Calculations on the reaction SiH3(NSi2H6) → SiH2(NSi2H6)* + H* at a full inhibitor layer of aniline (bound by aniline → C6H6N* + ½ H2; 4.5 per nm²) on clean TiN(100) surface (1.78 nm² cell) with r2SCAN+rVV10 (remark: not checked against measurements; its electronic state is in doubt) yield an activation barrier (from the adsorbed state) of 1.66 eV.

Calculations on the reaction Ru(cymene)(chd·H)* + H2 → RuH(cymene)* + chd·H2 on amorphous HfO2 with 6.7 OH per nm², carrying the product of O-H* + Ru(cymene)(chd) → O-Ru(cymene)(chd·H)* (1.19 nm² cell) with ωB97M-V//r2SCAN+rVV10 (remark: not checked against measurements; a lower path may exist; an unconfirmed saddle; one patch of a glass that a learned potential made) yield an activation barrier (from the adsorbed state) of 1.48 eV and a transition-state energy (relative to the separated reactants) of 1.32 eV.